Q: What does r2SCAN give for Sc$_{4}$Y$_{3}$LaO$_{12}$ in Pm, no. 6 (remark: signs depend on the cell's orientation)?
A: The piezo constant e31 is 0.06 C m⁻², the piezo constant e32 is 0.17 C m⁻², the piezo constant e33 is 0.31 C m⁻² and the piezo constant e35 is -0.07 C m⁻².

Task: estimate the r2SCAN result for AgRuP$_{2}$O$_{8}$ in C2/m, no. 12 (evaluated at temperature T = 600 K).
Answer: κ$_{L}$ along a 1.5 W/(m K), lattice thermal conductivity κ$_{l}$ in the b direction 2.4 W/(m K) and LTC along the c-axis 1.1 W/(m K)

Task: estimate the r2SCAN+rVV10 result for SrCa2BiN in P4/mmm (at 300 K).
Answer: intragranular κ$_{lat}$ along the a axis (grain size 100 nm) 3.8 W/(m K), phonon thermal conductivity in the b direction inside one 100 nm grain 3.8 W/(m K) and intragranular κ$_{lat}$ along the c axis (grain size 100 nm) 2.7 W/(m K)

Task: estimate the r2SCAN result for MoSI in F-43m, no. 216 (evaluated at temperature T = 600 K).
Answer: third- to second-order force ratio F$_{3}$/F$_{2}$ in percent at classical thermal displacements 18, percentage of the inverse lifetime of heat-carrying phonons due to four-phonon collisions 6 and percentage of lattice thermal conductivity from wave-like tunnelling 5